Calculated properties

With DFT-PBEsol, we obtain for the (11-20) surface of MnRh3Ga2 [P-3m1, trigonal] (d_slab = 8.5 Å) a work function of 4.8 eV. Calculations on a neutral Sn-on-Se antisite (8-fold site) in a sheet of W2SnS4Se2 (27-atom cell) with DFT (LDA) (remark: doubtful) yield an ionization potential of 5.4 eV. With DFT-PBEsol, we obtain for NiPtTe10 [C2/m, monoclinic] a bulk modulus of 43 GPa. Calculations on the (001) surface of Hf4S [P2/c, monoclinic] (d_slab = 11.4 Å) with DFT (r2SCAN) yield a density of states within about 0.2 eV of the Fermi level of 0.979 states/eV per atom. Calculations on Al2Se3 [I4_1md, tetragonal] with hybrid DFT (HSE06) yield a calculated widest gap near the Fermi level of 3.518 eV and a calculated gap between filled and empty levels of 3.518 eV. As measured, Al2Se3 (wurtzite, P63mc) has a band gap of 3.1 eV (298 K). Calculations on ordered AlAs0.5P0.3Sb0.2 [Pm, monoclinic] with GFN1-xTB (tight binding) (remark: doubtful: it includes the strain energy of another functional's geometry) yield an energy of mixing from Al5As4Sb and Al5P4Sb in the R-3m structure of -42.56 meV/atom. With DFT (r2SCAN), we obtain for the (100) surface of Ag2In3Sn2 [C2/m, monoclinic] (d_slab = 8.3 Å) (remark: doubtful: the cells may differ in a second way, such as a distortion that only some of them made, so their differences needn't come from the stated change) a surface energy of 0.4 J/m2. Calculations on the (11-20) surface of MnFe2Ni [R-3m, rhombohedral] (d_slab = 3.6 Å) with DFT (r2SCAN) (remark: doubtful) yield a surface energy of 2.1 J/m2. Calculations on the (11-20) surface of BaNi3 [P6_3/mmc, hexagonal] (d_slab = 10.2 Å) with DFT (r2SCAN) yield a surface energy of 1.2 J/m2. Calculations on Ge_Al in LaAlO3 [Imma, orthorhombic] (doped with 25% germanium) with DFT (r2SCAN) yield a lattice constant a of 5.378 Å, a lattice constant b of 7.622 Å, a lattice constant c of 5.378 Å, a mean distance from the doped site to its 6 nearest neighbours of 1.887 Å and a change in volume per atom of 1.073 %. With HSE12, we obtain for S substituting for O (3-fold site) in Zr3GeO8 [Fmm2] (1 in 16) a calculated widest gap near the Fermi level of 4.347 eV and a calculated gap between filled and empty levels of 4.347 eV. With rev-vdW-DF2, we obtain for neutral V_N (next to 3 In, 2 Sc and 1 Y) in YScIn2N4 [P2/m, monoclinic] (pure-element reservoirs, 32-atom supercell) (remark: doubtful: it includes the strain energy of another functional's geometry) a formation energy of 2.7 eV.